First-principles data

The point defect v_{Al}^× (5-fold site) in Al3 La2 Si1 Zn4 (P-4m2, tetragonal) (40-atom cell, from the pure elements) was studied in SG4 (remark: doubtful: it includes the strain energy of another functional's geometry), where its energy of formation equals 1.4 eV.
The point defect v_{Al}^× (9-fold site) in Al6 Au1 Ba1 (P4/mmm, tetragonal) (32-atom cell, from the pure elements) was studied in MS1 (remark: doubtful: it includes the strain energy of another functional's geometry), where its energy of formation equals 1.6 eV.
Within MS1, the point defect v_{As}^× (site 2 of 2) in Al2 As3 In2 N1 (Amm2, orthorhombic) (32-atom cell, from the pure elements) (remark: doubtful: it includes the strain energy of another functional's geometry) is found to have an energy of formation of 1.0 eV.
Within HSE06, the point defect v_{P}^× (site 1 of 8) in ordered Ga0.875Al0.125P (R3m, rhombohedral) (48-atom cell, from the pure elements) (remark: doubtful: it includes the strain energy of another functional's geometry) is found to have an energy of formation of 4.0 eV.
Within PET-OMAD-S+D3(BJ) (machine-learned potential), the point defect v_{Mg}^× in magnesium germanium phosphide (P-4m2, tetragonal) (32-atom cell, from the pure elements) is found to have an energy of formation of 2.0 eV.
The point defect v_{Zn}^× in Au3 Ba4 Zn1 (Pmm2, orthorhombic) (32-atom cell, from the pure elements) was studied in HSE06 (remark: doubtful: it includes the strain energy of another functional's geometry), where its energy of formation equals 0.3 eV.
Within PBEsol, the point defect v_{Sn}^× in Cr1 O2 Sn1 (P63/mmc, hexagonal) (32-atom cell, from the pure elements) is found to have an energy of formation of 0.5 eV.
Within BEEF-vdW, the point defect v_{Ta}^× (site 2 of 2) in Ca3 O6 Ta1 (R-3, rhombohedral) (40-atom cell, from the pure elements) (remark: doubtful: it includes the strain energy of another functional's geometry) is found to have an energy of formation of 12.0 eV.
The point defect v_{Sc}^× (14-fold site) in Ge2 Sc5 Te2 (Cmce, orthorhombic) (36-atom cell, from the pure elements) was studied in HSE06 (remark: doubtful: it includes the strain energy of another functional's geometry), where its energy of formation equals 1.3 eV.
Within PET-MAD-S 1.6 (machine-learned potential), the point defect v_{Ga}^× in Ga3 Y1 (Pm-3m, cubic) (32-atom cell, Y-rich) is found to have an energy of formation of 0.1 eV.
A neutral Ge vacancy in TaVGe (P4/nmm) (24-atom cell, from the pure elements) was studied in LDA (remark: doubtful: it includes the strain energy of another functional's geometry), where its energy of formation equals 3.8 eV.
Within PBEsol, a neutral Ge-on-Ga antisite in PtGaGe (F-43m) (24-atom cell, from the pure elements) is found to have an energy of formation of 0.3 eV.
Within N12, the point defect v_{Cs}^× in Cs2 F6 K1 Mo1 (Fm-3m, cubic) (30-atom cell, from the pure elements) (remark: doubtful: it includes the strain energy of another functional's geometry) is found to have an energy of formation of 1.8 eV.
Within HSE06, the point defect Ti_{Al}^× in Al1 Mo1 Ti1 W1 (F-43m, cubic) (32-atom cell, from the pure elements) (remark: doubtful: it includes the strain energy of another functional's geometry) is found to have an energy of formation of -0.6 eV.
The point defect Mn_{Bi}^× (site 2 of 2) in Bi2 Ge1 Mn1 S6 (R3, rhombohedral) (30-atom cell, from the pure elements) was studied in PBEsol (remark: not the ground state), where its energy of formation equals 0.3 eV.
The point defect Ge_{As}^× in As3 Ge1 Rh6 Sr1 (P-6m2, hexagonal) (33-atom cell, from the pure elements) was studied in MACE-MPA-0 (machine-learned potential), where its energy of formation equals -0.1 eV.
The point defect Sb_{i}^× in B4 In1 P1 Sb4 (I-4, tetragonal) (30-atom cell, from the pure elements) was studied in LDA (remark: doubtful: it includes the strain energy of another functional's geometry), where its energy of formation equals 4.3 eV.
The point defect v_{Ga}^× (site 3 of 4) in As8 Ga9 N1 (P31m, trigonal) (36-atom cell, from the pure elements) was studied in r²SCAN+D3(BJ)-ATM (remark: doubtful), where its energy of formation equals 3.5 eV.
The point defect Si_{i}^× in Al3 Au1 Si2 Y3 (P31m, trigonal) (27-atom cell, from the pure elements) was studied in HSE06 (remark: doubtful: it includes the strain energy of another functional's geometry), where its energy of formation equals 3.1 eV.
Within r²SCAN+D3(BJ), the point defect v_{Cs}^× in cesium hexafluoroiridate(IV) (Fm-3m, cubic) (36-atom cell, from the pure elements) (remark: doubtful: it includes the strain energy of another functional's geometry) is found to have an energy of formation of 4.6 eV.
Within PET-OMAD-S (machine-learned potential), the point defect v_{Ta}^× (next to 12 Pd) in Au2 Pd7 Ta3 (I4/mmm, tetragonal) (24-atom cell, from the pure elements) is found to have an energy of formation of 3.1 eV.
The point defect v_{Zn}^× (site 2 of 3) in Hf2 La1 Zn9 (R-3m, rhombohedral) (36-atom cell, from the pure elements) was studied in PBEsol, where its energy of formation equals 0.8 eV.
The point defect C_{i}^× in Hf1 N4 Sc1 Zr2 (P2/m, monoclinic) (32-atom cell, from the pure elements) was studied in r²SCAN, where its energy of formation equals 4.4 eV.
The point defect v_{Hf}^× (site 2 of 3) in C2 Hf3 N5 Nb4 (Cm, monoclinic) (42-atom cell, from the pure elements) was studied in r²SCAN, where its energy of formation equals 3.1 eV.
Within HSE06, the point defect v_{Au}^× (8-fold site) in Au3 Bi1 Sr4 (I4/mmm, tetragonal) (32-atom cell, from the pure elements) (remark: doubtful: it includes the strain energy of another functional's geometry) is found to have an energy of formation of 1.2 eV.
The point defect S_{Te}^× in Cd2 Hg1 S2 Te1 (Imm2, orthorhombic) (30-atom cell, from the pure elements) was studied in PBEsol+D3(BJ) (remark: doubtful: it includes the strain energy of another functional's geometry), where its energy of formation equals -0.5 eV.
Within rVV10, a neutral Ti-on-Pt antisite (site 1 of 2) in TiPt3Te8 (P-3m1) (36-atom cell, from the pure elements) is found to have an energy of formation of -0.2 eV.
The point defect La_{i}^× in La2 Ni1 Y1 (Pnma, orthorhombic) (32-atom cell, from the pure elements) was studied in HSE06 (remark: doubtful: it includes the strain energy of another functional's geometry), where its energy of formation equals 2.8 eV.
A neutral As-on-Ga antisite (site 4 of 6) in In2Ga6P3As5 (P1) (32-atom cell, from the pure elements) was studied in mBEEF (remark: doubtful: it includes the strain energy of another functional's geometry), where its energy of formation equals 2.3 eV.
Within rVV10, the point defect v_{Ta}^× in Hf1 Ta2 Te8 Zr1 (P-3m1, trigonal) (36-atom cell, from the pure elements) is found to have an energy of formation of 1.3 eV.
Within rVV10, a neutral Hf vacancy (site 1 of 2) in Hf2Zr2NbS10 (P3m1) (45-atom cell, from the pure elements) is found to have an energy of formation of 7.1 eV.
The point defect v_{P}^× (site 3 of 5) in Al1 As1 B5 P5 (Pm, monoclinic) (24-atom cell, from the pure elements) was studied in HSE06 (remark: doubtful: it includes the strain energy of another functional's geometry), where its energy of formation equals 4.5 eV.